| Crystal | Space group | System | Functional | Remark | Result |
|---|---|---|---|---|---|
| hydrogen-passivated Si(100)-2×1 surface with a single H on every dimer atom | - | O atom (in C5H12CuNO; bonded to C and Cu) of the adsorbed product of the step Si-H* + Cu(dmap)2 → Si-Cu(dmap)* + Hdmap (dmap = 1-dimethylamino-2-propoxo), θ = 0.85 nm⁻² | r²SCAN on r²SCAN+rVV10 geometries | the product may have lower forms | O Bader charge (ground state) -1.16 e; final-state partial charge on O from Bader analysis, including the charge of the core hole -0.70 e; Bader electrons gained by the adsorbate upon core-hole creation (overestimates the charge transfer) 0.32 |
| β-PbF2(111) surface | - | reaction Pb* + 2 F* + 2 SiBr4(g) → Pb vacancy + PbBr2(g) + 2 SiFBr3(g) at a top Pb atom (originally bonded to 7 F), 1.35 nm² surface cell | HSE06-D3(BJ)//r²SCAN+rVV10 | r2SCAN+rVV10 missed its lab check on which materials etch; may include a rearrangement of the surface; the vacancy's form may be peculiar to r2SCAN+rVV10 | ΔE_rxn per atom removed (overall reaction) 0.95 eV |
| wurtzite aluminium nitride | No. 186 | Mg-Ti pair (MgAl–TiAl), charge +1, spin 1/2, about Cs symmetry, nucleus: Al with 4 N at 1.87 to 1.91 Å, 1.91 Å from the atom with the most spin | r²SCAN on HSE06 geometries | the isotropic part lacks core polarization | isotropic ²⁷Al HFCC -23.2 MHz; b(²⁷Al) = (A_∥ − A_iso)/2 0.90 MHz |
| adsorbed Re2 cluster on an α-cristobalite SiO2(101) slab with areal densities of 2.4 nm⁻² for OSi(CH3)3 and 2.4 nm⁻² for OH | - | putative global minimum, unreacted with the surface | rev-vdW-DF2 | the same calculation in r2SCAN+rVV10 missed its lab check; an atom lies within the surface; may include a change of the surface itself; rests on an intact structure that is metastable against reacting with the surface | cluster binding energy per atom vs. separated adatoms on the surface (positive = bound) 2.35 eV; reaction energy for cluster(N) → cluster(N−1) + isolated adatom, all adsorbed 4.69 eV |
| interfacial Zr in the Ru(0001)/N-TiN(111) coincidence interface (N-terminated TiN) | - | A = 1.01 nm² per solute, coincidence lattice of 16:13 surface meshes, azimuthal rotation 13.9°, TiN strained by 0.3% and 0.3% | DFT-r2SCAN | not checked against measurements; an idealized interface, with no sites tried inside the TiN | ΔE_seg (free surface) for a solute moving from a bulk Ru substitutional site onto the TiN fracture surface, negative if bound -3.69 eV |
| Ge(111) whose top-layer Ge atoms each carry one H | - | etch step (*Ge)GeCl3 + H(g) → *Ge• + GeHCl3(g) (H• breaking the last Ge-Ge back bond), 1.25 nm² surface cell | HSE06-D3(BJ)//r²SCAN+rVV10 | this method missed its lab check on barriers; its electronic state is in doubt; semilocal DFT tends to lower or remove radicals' barriers | activation energy E_a, referenced to the adsorbed state 0.41 eV; transition state energy with respect to the separated reactants 0.40 eV; E_a,rev (from an intermediate) 0.99 eV; overall activation energy with desorption included, taken as the largest climb from any state to a later one 0.48 eV |
| transition structure for formation of MoHF4 and SiHCl2F via gas-phase ligand exchange of MoF5 with SiH2Cl2 | - | along the doublet reaction coordinate | ωB97X-V | - | Mo-F distance (breaking bond) 2.07 Å; MBO of the breaking Mo–F bond 0.38; Si-H distance (breaking bond) 1.70 Å; MBO of the breaking Si–H bond 0.43; r_Mo–H (forming bond) 1.84 Å; Mo–H Mayer bond order (forming bond) 0.53 |
| Si2H6* → 2 SiH3* on Cl-precovered Rh(211) (5.6 Cl/nm²) | - | surface cell area 1.07 nm² | r²SCAN+rVV10//rev-vdW-DF2 | not checked against measurements; an adsorbed state may be short-lived; only a state on top of the layer, and a chemisorbed one may have been missed; it may split as it lands; the slab's lower magnetic state isn't used | ΔE_r (each adsorbed species calculated separately) -4.96 eV |
| amorphous In-Ga-Zn oxide (In:Ga:Zn = 3:1:2) | - | O atom (neighbours Zn at 1.91 Å (which has 4 O), In at 2.04 Å (5 O), In at 2.11 Å (5 O)), defect-free, quenched sample 5, 1 eV broadening, energy scale calibrated to ZnO's measured peak | r²SCAN with half a core hole | such values missed their lab check; a learned potential made the glass | onset energy of the oxygen K-edge NEXAFS spectrum at the 0.25 Mb level 531.30 eV; spectral centroid E_c of the oxygen K-edge absorption in the range 528 to 548 eV 538.74 eV; energy position of peak 1 of 3 in the O K-edge X-ray absorption near-edge structure 533.6 eV; O K-edge photoabsorption peak location (no. 2 of 3) 537.4 eV; O K-edge absorption peak energy (3rd of 3 peaks) 542.8 eV |
| In–O bond cleavage in In(OH)F(H2O)-OIn(OH)2(H2O) (a cluster model of In2O3) by H2O2 in aqueous solution with the reagent's O–O bond left intact | - | 3 additional explicit water molecules, 1 M etchant, pathway in which the metal first binds the incoming group | ωB97M-V/C-PCM//B3LYP-D4 | this method missed its lab check; the metal has fewer neighbors than in many solids, so may react far more easily than its film; the metal may hold too few waters; ωB97M-V's barriers on metals are below measured ones; forms with a further bridge, which can be much lower, were left out | Gibbs free energy barrier at 25 °C (largest rise from the reactants or any preceding minimum, including off-path minima) 45.4 kJ/mol; log10 k (Eyring, per bond, k in s⁻¹, 25 °C, 1 M etchant) 4.8 |
| bare, unpassivated (100) TiN | - | Co atom (in C11H10Co2O5; bonded to 5 C and Co, and to Ti of the surface) of the adsorbed product of the step CCTBA → CO* + C11H10Co2O5* (CCTBA dissociates at its Co-C bond), θ = 0.86 nm⁻² | PBEsol ΔSCF on r²SCAN+rVV10 geometries | not checked against measurements; the product may have lower forms; less sure for a transition metal in a compound | core-level Co 2p3/2 binding-energy shift (relative to Co bonded to 5 C and Co in gaseous CCTBA, after adding the adsorbate-free surface's work function) -3.96 eV |
| m-Hf0.5Zr0.5O2 (space group P21/c) with substitutional Al at 3.12% of cation sites and H at 1.56% of anion sites | - | fully relaxed, single Zr16Hf15AlO63H SQS | DFT-PBEsol | not checked against measurements | mean optical dielectric constant 5.09 |
| hydroxylated α-Al2O3(0001), with 15.3 bridging OH per nm² | - | band of the antisymmetric deformation of CH3 bonded to Al (4 modes per cell) at the reacting site after the step O-SiMe3* + AlMe3 → O-AlMe2* + SiMe4 (earlier: SiMe3(NMe2) binds at O-H and loses NMe2 as HNMe2), 1.4 nm² cell | r²SCAN+rVV10 | such values missed their lab check in r2SCAN+rVV10; the product may have lower forms | minimum harmonic wavenumber among the band's modes 1455 cm⁻¹; position of the band's highest-lying mode in the harmonic approximation 1471 cm⁻¹ |
| interstitial H at the metastable form of the coincidence interface of IrAl(110) with O-terminated α-quartz SiO2(0001) | - | A = 1.27 nm² per solute, coincidence lattice of 10:6 surface meshes, azimuthal rotation 0°, SiO2 strained by 1.4% and -0.6% | DFT-r2SCAN | this method missed its lab check; an idealized interface, with no sites tried inside the SiO2; the partner has distorted; the clean interface may be only metastable; the host has moments that may be an artifact; the fracture surfaces are metastable; the conductor would break within itself first; the bare oxygen-rich face may have a lower form | solute-induced change in the work of separation per solute atom in the Rice-Wang model, solute on the IrAl side after fracture (negative = embrittling) -0.14 eV; segregation-induced change in W_sep per unit area (solute staying on the IrAl fracture surface) -0.02 J m⁻² |
| Ru (ruthenium metal) | No. 194 | ordered Rh-for-Ru substitution (1 per 16 Ru sites), Ru15Rh (P-6m2), uncharged cell | DFT-PBEsol | - | mean lattice parameter ⟨a⟩ (host-cell basis) 2.691 Å; average lattice parameter c referred to the host unit cell 4.250 Å |
| Si0.5Ge0.5(100)-(2×1):H (one H per dimer atom) | - | etch step (*Ge)(*Si)(*SiH)GeF + HF(g) + H2O(g) → (*Ge)(*Si)GeF2 + *SiH2 + H2O(g) (HF breaking the Ge-Si dimer bond, with H2O as the proton's relay), initial d(Ge–F) = 1.77 Å, d(Ge–Si) = 2.40 and 2.46 Å, d(Ge–Ge) = 2.44 Å at the reacting Ge, cleaved bond 2.46 Å, cell area 1.22 nm² | rev-vdW-DF2//r²SCAN+rVV10 | r2SCAN+rVV10 missed its lab check on barriers; one random arrangement of the alloy | forward barrier from the adsorbed state 1.42 eV; TS energy relative to isolated reactants 0.48 eV; reverse barrier height measured from the adsorbed product state 1.43 eV |